Computed values

IrNi3CuAl5 (P4mm), (110) surface, 8.2 Å film / LDA / density of states within about 0.2 eV of the Fermi level 0.458 states/eV per atom
ScAu5 (C2/m), (010) face, 8.1 Å thin film / HSE12 / density of states within about 0.2 eV of the Fermi level 0.318 states/eV per atom
CoPt3Ni2 (C2/m) / PBEsol / density of states within about 0.2 eV of the Fermi level 1.297 states/eV per atom / spin polarisation near the Fermi level -60.58 % / shear modulus (Hill average) 107.4 GPa / Young's modulus (Hill average) 282.1 GPa / largest spin moment on one atom 1.873 μB / Poisson's ratio (Hill average) 0.314
LaIrAl3 (I4mm), (100) face, 10.7 Å thin film / vdW-DF-C09 / density of states within about 0.2 eV of the Fermi level 0.724 states/eV per atom
Ba2NiP (R3m) / PBEsol / density of states within about 0.2 eV of the Fermi level 0.662 states/eV per atom / mean Fermi velocity 3.526 10⁵ m/s
MgPt2Zn2Ga2 (R-3m), (11-20) surface, 6.5 Å film / r²SCAN+D3(BJ)-ATM / density of states within about 0.2 eV of the Fermi level 0.382 states/eV per atom
Co2Pd (P-62m), (10-10) face, 7.8 Å thin film / HSE06 (remark: doubtful: the cells may be in different spin or electronic states, so their differences needn't come from the stated change) / density of states within about 0.2 eV of the Fermi level 0.253 states/eV per atom / spin polarisation near the Fermi level -32.63 % / largest spin moment on one atom 2.193 μB
Mg8ScPt6 (R-3), (0001) face, 10.8 Å thin film / rMS-RPBEl / density of states within about 0.2 eV of the Fermi level 0.454 states/eV per atom
WRhPt3Ni (Cmcm), (110) face, 8.1 Å thin film / AM05 / density of states within about 0.2 eV of the Fermi level 1.288 states/eV per atom / spin polarisation near the Fermi level -16.77 % / largest spin moment on one atom 0.573 μB
MgAl2B6, (10-10)-oriented slab, ~14 Å thick ({11-20} of the parent hexagonal lattice) / SG4 / density of states within about 0.2 eV of the Fermi level 0.155 states/eV per atom
In3SbTe2 (Immm), (100) surface, 6.5 Å film / r2SCAN / density of states within about 0.2 eV of the Fermi level 0.543 states/eV per atom
Sc2ZrAl6 (P6/mmm), (10-10) surface, 13.3 Å film / SG4 / density of states within about 0.2 eV of the Fermi level 0.472 states/eV per atom